reaction H2O2* → 2 OH* on Rh(111) precovered with 2.5 Me-amd per nm², 1.57 nm² cell, Me-amd: N,N'-dimethylacetamidinate / RPBE//rev-vdW-DF2 (remark: any barrier to entering the layer is left out) / apparent activation energy relative to the gas-phase reactant 0.09 eV
4H-silicon carbide, F atom occupying a C lattice site (F_C), 4H polytype, hexagonal (h) C site, neutral, 1 unpaired electron(s), F relaxed off the site / PBEsol (partly with r²SCAN force constants) + T-matrix (remark: not checked against measurements; leaves out scattering by the defect's spin or reorientation; from a small supercell, whose images affect the defect strongly; rough, as an atom is too loosely held to be harmonic) / ν_res, lowest resonant scattering frequency of phonons, sharp or broad, from phase shifts 3.5 THz
an O vacancy near the interface of HfSiO4 on Si(001), 5.6 Å into the amorphous HfSiO4 from interface 1, the upper (001) face of Si against HfSiO4, at a site bonded to 1 Hf + 1 Si / r²SCAN (remark: one site in one model; one charge is only metastable; not converged with the cell's size; a lower structure may be missing; the same calculation in HSE06 missed its lab check) / E(+2/+1) − EV, with EV of Si -0.39 eV / E(+2/0) − EV, with EV of Si -0.43 eV
SiH₃N(CH₃)₂ on Si-terminated NiSi₂(111) with a preadsorbed N(CH₃)₂ density of 3.5 × 10¹⁴ cm⁻², periodic surface cell of 1.15 square nanometres / r²SCAN+rVV10//rev-vdW-DF2 (remark: the same calculation in rev-vdW-DF2 missed its lab check on clean surfaces; it binds differently on the clean surface) / adsorption energy relative to that on the clean surface (positive = destabilized) 0.57 eV
amorphous indium-zinc oxide (1:5 In:Zn), Zn atom (bonded to 5 O; 3.94 Å from the defect) at an O vacancy holding two H (charge +2; as one H on metal and a hydroxyl; the missing O was bonded to 4 Zn; nearest metals Zn at 1.9 Å, Zn at 2.0 Å, Zn at 2.2 Å, Zn at 2.4 Å and Zn at 2.7 Å) / LAK on r²SCAN geometries (remark: such values missed their lab check; a learned potential made the glass) / ⁶⁷Zn quadrupolar coupling constant C_Q 10.6 MHz
ferroelectric o-phase (Pca21) Hf₀.₅Zr₀.₅O₂ (001) layer between two grounded Ti-terminated TiN (111) contacts, film 8 cation planes thick, ordered alloy, rock-salt TiN strained in-plane to the film, abrupt one-domain model, polarization measured against cubic fluorite, Al-for-metal substitution in the electrode's first plane at the top interface, polarization toward the top interface / TASK on r²SCAN+rVV10 geometries (remark: not checked against measurements; the film became distorted at an interface) / normal component of the electric field within the film (negative if directed against the polarisation) -4.6 MV/cm
amorphous In-Zn oxide (In:Zn = 1:2), O atom (bonded to 4 Zn; 2.95 Å from the defect) at interstitial H (charge -1; as a hydroxyl; nearest metals Zn at 2.2 Å, Zn at 2.4 Å, Zn at 2.5 Å, Zn at 2.5 Å and Zn at 2.6 Å) / LAK on r²SCAN geometries (remark: such values missed their lab check; a learned potential made the glass; it may ionize in a larger cell; metals trap two of the electrons, and in HSE06 such forms are almost never as stable as charge +1; includes a lasting rearrangement of the glass) / ¹⁷O quadrupolar coupling constant C_Q -2.31 MHz
TaF₅ + BBr₃ → TaBrF₄ + BBr₂F (gas-phase ligand exchange) / transition-state theory with Eckart tunneling on ωB97M-V//ωB97X-D3(BJ) (remark: not checked against measurements; part of the path wasn't followed, so the barrier may be higher; overstated, as the saddle lies below the reactants) / log10 of the ratio of reaction rate to collision rate at 100 °C in the high-pressure limit -3.7 / log10 of the ratio of reaction rate to collision rate at 200 °C in the high-pressure limit -4.1 / log10 of the ratio of reaction rate to collision rate at 300 °C in the high-pressure limit -4.3 / log10 of the ratio of reaction rate to collision rate at 400 °C in the high-pressure limit -4.4
[Fe(C₇H₆N₂)(H₂O)₅]³⁺ in aqueous solution, octahedral, sextet, ligand bound by 1 ring N, protonated at ring N; ligand, in any protonation state: benzimidazole / B3LYP-D4/C-PCM with no outer waters / bond distance from Fe to the endocyclic N atom of the ligand 2.017 Å / shortest Fe–Ow bond distance 2.050 Å / d_max(Fe–OH2) 2.097 Å
interstitially incorporated H close to where the Al₂O₃ film meets the 4H-SiC(0001) substrate, 5.1 Å into the 4H-SiC from interface 2, the C face, (000-1), of 4H-SiC against Al2O3, bonded to 1 C + 1 Si at charge +1, bonded to 3 Si at charge -1, Fermi level at the VBM of 4H-SiC, against H2 molecules / HISS (remark: one site in one model; not checked against measurements) / formation energy of the defect with charge q = +1 0.34 eV / formation energy of the defect with charge q = 0 2.97 eV / formation energy of the defect with charge q = -1 4.59 eV
Ti-doped polar orthorhombic Hf₀.₇₅Zr₀.₂₅O₂ (Pca2₁) with Ti on 6.25% of cation sites, relaxed lattice parameters and positions (zero stress), one Hf₂₃Zr₇Ti₂O₆₄ SQS, no configurational averaging / LDA (remark: not checked against measurements) / tr(ε∞)/3 5.39
amorphous indium-zinc oxide (5:1 In:Zn), In atom (bonded to 5 O at 2.05 to 2.42 Å), non-defective cell, melt-quench realization 7 / r²SCAN with semicore states (remark: such values missed their lab check, which had only other elements; a learned potential made the glass) / C_Q (e²qQ/h) of ¹¹⁵In -254 MHz
amorphous HfO2 on amorphous InGa3Zn2O8, added F atom (bonded to 2 Ga at 1.84 to 2.03 Å with an angle of 136°; 1.7 Å into the amorphous InGa3Zn2O8 from the interface) at an O vacancy with added 2 F (charge 0; 1.4 Å into the amorphous InGa3Zn2O8 from the interface) in a stack / r²SCAN ΔSCF on HSE06 geometries (remark: atoms' shifts narrowly missed their lab check; one small model of the interface; includes a wider rearrangement of the stack) / F 1s photoelectron binding energy Eb (from the a-InGa₃Zn₂O₈ valence-band top, scale anchored to one experimental line) 683.64 eV
adsorbate-free Ni(111) surface, ordered monolayer of the carboxylic acid C12H24O2 (R-COOH → RCOO* + ½ H2, R = undecyl), 4.81 molecules/nm², 1 per cell / optB88-vdW on rev-vdW-DF2 geometries (remark: not checked against measurements; noisy by about 0.05 eV) / substrate work function before coating 5.39 eV
Mo(CH2CHCH2)Cp(CO)2 adsorbed on Mo(110) precovered with 9.1 O per nm², periodic surface cell of 1.75 square nanometres / rev-vdW-DF2 / shortest Mo(adsorbate)–Mo(surface) bond length 2.69 Å / shortest interfacial C–Mo bond, adsorbate C to surface Mo 2.11 Å / shortest interfacial O–Mo bond, adsorbate O to surface Mo 2.15 Å / r_max(Mo–C), adsorbate-internal bonds 2.46 Å / length of the longest C-C bond within the adsorbed species 1.52 Å / r_max(C–O), adsorbate-internal bonds 1.35 Å
2% biaxially compression-strained free-standing 2H-WS₂ monolayer carrying a single Cl adatom / HSE06 (remark: not checked against measurements) / uncharged-defect formation energy (μ from Cl₂ gas) 0.81 eV
F/Ag(111) with 4.6 F atoms nm⁻² adsorbed on the originally clean surface, reaction 1/2 F2(g) → F(surface), in-plane supercell area: 0.86 nm2 / RPBE//r²SCAN+rVV10 (remark: r2SCAN+rVV10 missed its lab check) / ΔEr averaged over coverage from 0 to this value -2.21 eV / incremental reaction energy, averaged from 3.5 per nm² up to this coverage -2.15 eV
rhombohedral lanthanum aluminate (space group R3̄c), Mn atom occupying an Al lattice site (Mn_Al), overall spin moment 3 μB when the defect charge is +1, 4 μB when it is 0 / r²SCAN (remark: a lower electronic state was found; such energies were too low in their lab check) / vertical emission energy for radiative capture of an electron by the defect in charge state +1 0.68 eV / vertical photoionisation energy for electron release from charge state 0 3.20 eV / photon energy of vertical emission on hole capture at charge 0, if radiative 1.19 eV / E_abs for hole photoemission to the valence band from q = +1 (vertical) 3.71 eV
monoclinic ZrO2 (space group P21/c), La on Zr's site next to Ti on Zr's site, charge -2, spin 1/2, about C1 symmetry, nucleus: Zr with 7 O at 2.06 to 2.23 Å, 3.27 Å from the atom with the most spin / r²SCAN on HSE06 geometries (remark: hardly checked against measurements for such a metal; the isotropic part is numerically unsure by about 3 MHz; the isotropic part lacks core polarization; in a test radical the isotropic part was over 25% off the all-electron value) / isotropic component of the ⁹¹Zr hyperfine tensor -2.40 MHz
wurtzite ZnO (space group P63mc), Ag on Zn's site next to Mg on Zn's site, charge +1, spin 1, about C1 symmetry, nucleus: Ag with 4 O at 2.08 to 2.13 Å, part of the defect and with the most spin / HSE06 / net spin within the atom's Voronoi cell 0.605 electrons / s-orbital spin population in the atom's PAW sphere -0.013 electrons / site-projected net spin of p character (PAW sphere) 0.010 electrons / Nd↑ − Nd↓ in the atom's PAW sphere 0.587 electrons / Nf↑ − Nf↓ in the atom's PAW sphere 0.001 electrons
monoclinic (P21/c) HfO2 with Gd on 6.25% of the cation sites and compensating vacancies on 1.56% of the O sites, clamped to the polar phase's (001) plane at +3% biaxial strain, in its own lowest orientation, one quasi-random Hf30Gd2O63 cell / r²SCAN+rVV10 / σ∥ (mean in-plane stress, tensile positive) 3.7 GPa
h-BN (space group P63/mmc), Al on B's site next to N on B's site, at the measured lattice, charge +1, spin 1/2, about C1 symmetry, nucleus: N with 1 N at 1.34 Å, 1 B at 1.46 Å and 1 Al at 1.80 Å, 1.34 Å from the atom with the most spin / PBEsol on HSE06 geometries / ¹⁴N Fermi contact hyperfine constant 2.25 MHz / nitrogen-14 anisotropic hyperfine parameter (A∥ − a)/2 7.30 MHz / ¹⁴N NQCC 5.11 MHz / net spin within the atom's Voronoi cell 0.142 electrons
low-cristobalite SiO₂(101) carrying 4.9 single (Q³) SiOH groups per 100 Å², reaction O-Sc(C5H5)2* + H2O → O-Sc(C5H5)(OH)* + CpH (co-reactant's ligand exchange; following O-H* + ScCp3 → O-Sc(C5H5)2* + CpH; the grafted Sc is bonded to one O and one OH of the surface), computational cell spanning 1.63 nm^2 / HSE06-D3(BJ)//r²SCAN+rVV10 with a ωB97M-V cluster correction (remark: r2SCAN+rVV10 missed its lab check on barriers; the path ends above the lowest product, and the step's own rise may be far lower) / largest energy rise from any state to any later state along the reaction coordinate, including product desorption 1.44 eV
Y at the coincidence interface of Cu(111) with N-terminated TiN(111), substituting on the most open Cu site, one solute atom per 0.66 nm², matched at 4:3 surface cells, rotated by 30°, TiN strained by -2.4% and -2.4% / r²SCAN (remark: not checked against measurements; an idealized interface, with no sites tried inside the TiN; may depend strongly on the coverage; the two sides sheared, so it depends on the coverage) / segregation energy relative to a substitutional site in bulk Cu (negative = favorable segregation) 0.11 eV
diffusion of the Al self-interstitial along the (01-12) twin boundary in corundum Al2O3, q = +3 e / DD-PBE0 (remark: the same calculation in r2SCAN missed its lab check; no finite-size charge correction) / barrier height for diffusive migration along [21̄1̄0] 2.85 eV / barrier height for diffusive migration along [011̄1̄] 2.27 eV / minimum migration barrier over directions, relative to the bulk value 0.83 eV
transition state of the gas-phase ligand exchange Ni(Me-amd)2 + AlH3 → NiH(Me-amd) + AlH2(Me-amd), triplet path, step 2 of 2; Me-amd: N,N'-dimethylacetamidinate / ωB97X-D3(BJ) / abs(ν_imag) 152 cm^-1 / nickel–aluminum interatomic distance for the additional bond joining the reactants 2.33 Å / Mayer bond order of the additional Ni–Al bond between the two reactants 0.45 / nickel–hydrogen interatomic distance for the additional bond joining the reactants 1.71 Å / Mayer bond order of the additional Ni–H bond between the two reactants 0.40 / Hirshfeld group charge Q of the atoms originating from the first reactant 0.05 e
Al on Sn's site in free-standing monolayer SnO / r²SCAN+rVV10 (remark: a lower bound, as the guest's own compounds aren't counted; not checked against measurements) / E^f(q = 0) at the Sn-rich limit, Al chemical potential set by bulk fcc Al -1.34 eV / E^f(q = 0) at the O-rich limit, Al chemical potential set by bulk fcc Al -3.97 eV
amorphous indium-zinc oxide (1:3 In:Zn), Zn atom (bonded to 4 O; 2.41 Å from the defect) at an O vacancy (charge +2; the missing O was bonded to 1 In and 3 Zn; nearest metals Zn at 2.2 Å, Zn at 2.4 Å, Zn at 2.4 Å, In at 2.6 Å and Zn at 3.1 Å) / r²SCAN (remark: not checked against measurements; a learned potential made the glass; without the cell's charged background, about 0.2 eV higher per unit of positive charge; with the core hole its sign may differ) / initial-state Zn 1s core-level shift (CLS) from the mean Zn binding energy in the defect-free film 0.67 eV / Zn 1s binding energy shift in the initial-state approximation, relative to the same atom without the defect 0.67 eV
amorphous indium-gallium oxide (1:1 In:Ga), In atom (neighbours O at 2.06, 2.10, 2.16, 2.22 and 2.29 Å; nearest metal Ga at 2.84 Å; 2.72 Å from the defect) at an O vacancy holding one H (charge 0; as H on metal; the missing O was bonded to 3 In and 1 Ga; nearest metals Ga at 1.7 Å, In at 2.2 Å, In at 2.7 Å, In at 2.8 Å and Ga at 3.5 Å) / HSE06 on r²SCAN geometries (remark: a learned potential made the glass; this form is never the stable one in HSE06) / s-orbital spin population in the atom's PAW sphere 0.028 electrons / spin-up minus spin-down p occupancy of the atom's PAW sphere 0.025 electrons / d component of the site-projected spin magnetisation (PAW sphere) 0.012 electrons
zincblende Ge₀.₅Si₀.₅ (space group F4̄3m), Ca atom occupying a Ge lattice site (Ca_Ge), off-center calcium in the -2 charge state, ordered host model / r²SCAN + T-matrix (remark: not checked against measurements; the real, disordered material conducts heat much less well; rough, as an atom is too loosely held to be harmonic) / ν_res, lowest resonant scattering frequency of phonons, sharp or broad, from phase shifts 1.7 THz
amorphous Ga-Zn oxide (Ga:Zn = 5:1), Ga atom (bonded to 5 O; 3.78 Å from the defect) at an O vacancy (charge 0; the missing O was bonded to 2 Ga and 1 Zn; nearest metals Ga at 1.6 Å, Ga at 1.7 Å, Zn at 2.6 Å, Ga at 3.0 Å and Ga at 3.3 Å) / LAK on r²SCAN geometries (remark: such values missed their lab check; a learned potential made the glass) / ⁷¹Ga quadrupole coupling C_Q (eQV_zz/h) 19.1 MHz
amorphous 1:4:1 indium-gallium-zinc oxide, O atom (neighbours Ga at 1.83 Å (which has 4 O), Ga at 1.92 Å (5 O), In at 2.12 Å (6 O); 3.65 Å from the defect) at an O vacancy (charge 0; the missing O was bonded to 1 In and 2 Ga; nearest metals In at 1.2 Å, Ga at 1.6 Å, Ga at 3.2 Å, Ga at 3.3 Å and Ga at 3.4 Å), convolved with a 1 eV broadening function, energies calibrated on the observed peak of ZnO / r²SCAN with a full core hole (remark: such values missed their lab check; a learned potential made the glass; includes a lasting rearrangement of the glass) / oxygen K-edge photoabsorption onset (defined by σ reaching 0.25 Mb) 531.93 eV / center of gravity of the O K-edge absorption from 528 to 548 eV 539.01 eV / O K-edge XANES peak energy (peak 1 of 2) 533.9 eV / O K-edge absorption peak energy (2nd of 2 peaks) 540.9 eV